- monoclinic HfO2 in P21/c, complex of Cu in an interstitial position and Al incorporated on the Hf sublattice, charge +3, spin 1/2, about C1 symmetry, nucleus: Cu with 5 O at 1.80 to 2.36 Å, 1 Al at 2.53 Å and 1 Hf at 2.68 Å, part of the defect, 3.24 Å from the atom with the most spin: DD-PBE0 on HSE06 geometries (remark: not checked against measurements) copper-63 quadrupolar coupling constant 84.6 MHz